LuAgO2 in P63/mmc, +1.12% shear strain between [0001] and [1-100] by HSE06 -> calculated VBM–CBM gap 3.59 eV
zinc-blende HgSe in F-43m, +1.2% shear strain between [110] and [001] by r²SCAN -> calculated VBM–CBM gap 0.00 eV; vs experiment: unstrained HgSe (F-43m): band gap 0.0 eV (zero-gap material)